Computed values

When Na2HCl (R-3m) (-0.8% equibiaxial strain in (0001)) is calculated with DFT (PBEsol), the strain energy Es is 0.422 meV/atom and the mean in-plane stress σ∥ (positive = tensile) is -0.406 GPa.